DFT results

We ran hybrid DFT (HSE06) on the complex formed by a Sc dopant on a Si site and O in an interstitial position in 4H-carborundum (4H polytype, charge +1, spin 1, on the quasi-cubic site of Si, about C1 symmetry, nucleus: Si with 1 O at 1.68 Å and 3 C at 1.84 to 1.86 Å, 2.63 Å from the atom with the most spin) (remark: the ground state is unsure) and found that its Voronoi spin population of the atom is 0.013 electrons, its s-orbital spin population in the atom's PAW sphere is 0.004 electrons, its integrated p spin density inside the atomic PAW sphere is 0.009 electrons and its d-orbital spin population in the atom's PAW sphere is 0.004 electrons.